First-principles data

| Crystal | Symmetry | Case | Method | Remark | Result |
|---|---|---|---|---|---|
| SnHfSc | - | thin film exposing the (100) face, thickness ≈ 8 Å, indexed as {110} in the underlying tetragonal cell, Ti substituted for the outermost Sc | GGA-PBEsol | - | mean distance to the nearest neighbour 2.880 Å; height between the outermost atoms 6.429 Å; distance from a replaced site to the nearest atom of the rest of the film 2.753 Å |
| In4Te3S | - | sheet | r2SCAN+D3(BJ) | doubtful | ionization potential 5.9 eV |
| Pd13Ni2 | P-1 | (010) surface, 12.6 Å film | r2SCAN meta-GGA | - | work function 4.8 eV |
| rhombohedral ZrSnBr$_6$(11-20) | R-3 | thickness t = 10.2 Å | r2SCAN meta-GGA | - | surface energy 0.2 J/m² |
| monoclinic ZnY$_6$Te$_3$S$_2$ | C2/m | neutral point defect Te$_{i}$, 36-atom host supercell | GGA-PBEsol | doubtful: a label or description may not fit the structure that was computed | density of states within about 0.4 eV of the Fermi level 0.462 states/eV per atom |
| orthorhombic Rh$_8$ZrSb$_2$(001) | Immm | thickness t = 12.1 Å | HSEsol | doubtful: it includes the strain energy of another functional's geometry | surface energy 2.1 J/m² |
| cubic Mn$_2$WSi | Fm-3m | point defect Mo$_{W}$, substitution level 1/8 | r2SCAN+SOC | - | density of states within about 0.4 eV of the Fermi level 0.443 states/eV per atom |
| monoclinic V$_2$Zr$_3$C$_5$ | C2/m | neutral point defect v$_{Zr}$ (site 2 of 2), pure-element reservoirs, 30-atom supercell | HSE06 hybrid DFT | doubtful: it includes the strain energy of another functional's geometry | formation energy 7.0 eV |
| trigonal SnAlBaH(11-20) | P3m1 | thickness t = 6.9 Å | HISS | - | electron affinity 3.7 eV |
| cubic Ir$_2$Ba | P4$_3$32 | neutral point defect V$_{Ir}$, 24-atom supercell, Ir-rich conditions | MS-B86bl | doubtful: it includes the strain energy of another functional's geometry | formation energy 3.2 eV |
| CaTiO3 | Imma | neutral Ti vacancy, 40-atom cell, from the pure elements | r2SCAN+D3(BJ)-ATM | - | formation energy 16.6 eV |
| YRhBi2 | C2/m | Ag substituting for Rh, 1 in 8 | r2SCAN+SOC | doubtful: it includes the strain energy of another functional's geometry | substitution energy 0.6 eV |